First-principles data

Calculations on the (11-20) facet of BaSc2S3 (space group P-3m1, trigonal) (film 5.7 angstroms in thickness) with PBEsol yield a WF of 2.53 eV.
In the lab, Ti (P63/mmc) shows a work function of 4.14 eV (contact potential). Calculations on the (11-20) facet of titanium (space group R-3m, rhombohedral) (film 7.2 angstroms in thickness) with r2SCAN yield a WF of 3.31 eV.
With HSE06, we obtain for O substituting for C (site 2 of 8) in TaNbC2 (space group R3m, rhombohedral) (4.17% O substitution) a density of states within about 0.4 eV of the Fermi energy of 0.268 states/eV per atom.
Calculations on a neutral N vacancy (site 1 of 2) in In3NP2 (space group Cm, monoclinic) (36-atom host supercell, chemical potentials taken from the elemental phases) with SevenNet-0 (machine-learned potential) yield an E_form of -0.05 eV.
Calculations on Cs substituting for K (next to 6 Bi and 8 K) in K5AuBi2 (space group R-3m) (1 in 20) with HSE06 yield a ΔE_sub of 0.00 eV.
With PBEsol, we obtain for Sc3Pt2Al (space group Immm, orthorhombic) (remark: without LO-TO splitting) a maximum zone-center phonon frequency (no LO-TO splitting) of 362 1/cm.
Calculations on O substituting for F (6-fold site) in Cs2RbTiF6 (space group I4/m) (1 in 18) with r2SCAN yield a M_tot per cell of 2 μ_B and a largest single-site spin moment (m_max) of 0.752 μ_B.
With rev-vdW-DF2, we obtain for RuSn3Pb5 (space group Amm2, orthorhombic) an average volume per atom of 29.1 Å³/atom.
With PBEsol, we obtain for Rh substituting for Co in TaCo3 (space group P63/mmc, hexagonal) (1 out of 18) a ΔE_sub of -0.22 eV.
With optB88-vdW, we obtain for a neutral S vacancy (site 1 of 8) in NbW2SnS8 (space group P3m1, trigonal) (periodic cell with 36 atoms) a density of states within about 0.4 eV of the Fermi energy of 0.285 states/eV per atom.
With LDA, we obtain for Ga substituting for Co in D019 WCo3 (16.7% Ga substitution) a density of states within about 0.4 eV of the Fermi energy of 0.901 states/eV per atom, a M_tot per cell of 0.000 μ_B and a largest single-site spin moment (m_max) of 0.000 μ_B.
Calculations on the (110) facet of Fe5Ga (space group C2/m, monoclinic) (film 10.4 angstroms in thickness) with HSE06 yield a density of states within about 0.2 eV of the Fermi energy of 0.333 states/eV per atom, a spin polarization around the Fermi energy of -9.23 % and a largest single-site spin moment (m_max) of 3.157 μ_B.
With PBEsol, we obtain for the (10-10) facet of Zr2Ni4ZnAl (space group P-3m1, trigonal) (film 3.5 angstroms in thickness) a surface energy σ of 2.59 J/m^2.
With r2SCAN, we obtain for the (010) facet of VWAsP (space group Pmn21, orthorhombic) (film 17.1 angstroms in thickness) a mean distance to the closest neighbouring atom of 2.429 Å, a film thickness (nucleus to nucleus) of 16.35 Å and a minimum atomic pair distance r_min of 2.359 Å.
Calculations on a neutral Mo vacancy (3-fold site) in Nb2MoAlC2 (space group P3m1) (48-atom cell) with BEEF-vdW yield a density of states within about 0.4 eV of the Fermi energy of 0.420 states/eV per atom.
Calculations on the (110) facet of Fe3Co2 (space group P4/mmm, tetragonal) (film 4.0 angstroms in thickness) with MEAM (force field) yield a surface energy σ of 2.27 J/m^2.